Calculations on Mo(110) with adsorbed SiH₄ with detailed balance with unit sticking on r2SCAN+rVV10//rev-vdW-DF2 (remark: the same calculation in rev-vdW-DF2 missed its lab check on binding energies; some starts fell apart, so it may be short-lived) yield a log10 of the desorption rate constant in s⁻¹ (200 °C) of -13.8, a log10 of the desorption rate constant in s⁻¹ (300 °C) of -8.7 and a log10 of the desorption rate constant in s⁻¹ (400 °C) of -5.1.
With detailed balance with unit sticking on r2SCAN+rVV10//rev-vdW-DF2, we obtain for SiH₂I₂ on the Si-terminated (111) surface of C54-phase TiSi₂ (remark: the same calculation in rev-vdW-DF2 missed its lab check on binding energies; a pose with a barely broken bond is lower; some starts fell apart, so it may be short-lived) a log10 of the desorption rate constant in s⁻¹ (200 °C) of 12.0, a log10 of the desorption rate constant in s⁻¹ (300 °C) of 12.7 and a log10 of the desorption rate constant in s⁻¹ (400 °C) of 13.2.
With detailed balance with unit sticking on rev-vdW-DF2, we obtain for Ru(EtCp)(dmpd) adsorbed on Ru(0001) (dmpd: 2,4-dimethylpentadienyl) (remark: this method missed its lab check on binding energies; an adsorbed state has a lower form, perhaps behind a barrier) a log10 of the desorption rate constant in s⁻¹ (200 °C) of 1.3, a log10 of the desorption rate constant in s⁻¹ (300 °C) of 4.0 and a log10 of the desorption rate constant in s⁻¹ (400 °C) of 6.0.
With detailed balance with unit sticking on rev-vdW-DF2, we obtain for Si-terminated hexagonal MoSi₂(10-11) with adsorbed SiBr₃CH₃ (remark: this method missed its lab check on binding energies) a log10 of the desorption rate constant in s⁻¹ (200 °C) of 11.6, a log10 of the desorption rate constant in s⁻¹ (300 °C) of 12.4 and a log10 of the desorption rate constant in s⁻¹ (400 °C) of 13.0.